DFT (LDA) run on thallium scandium fluoride (TlScF₄) (P4/mmm, tetragonal), +1% uniaxial strain along [001] finished: calculated direct band gap = 4.227 eV
PET-OMAD-S (machine-learned potential) run on ordered Zr₀.₂₅Ti₀.₇₅Si (Pm, monoclinic), +3.6% biaxial strain in the (001) plane finished: atomic volume = 15.9 Å^3/atom